Simulation summary

crystal	space group	theory	result
Pd6ZrMg	P4/mmm	DFT-r2SCAN	closest Mg–Pd contact distance 2.80 Å; minimum Pd–Pd interatomic distance 2.80 Å; closest Zr–Pd contact distance 2.81 Å
CmH2At	R-3m	r2SCAN+rVV10 shifted to the HSE06 gap	refractive index at 589 nm (E ⊥ c) 2.66; n (E ∥ c, λ = 589 nm) 2.62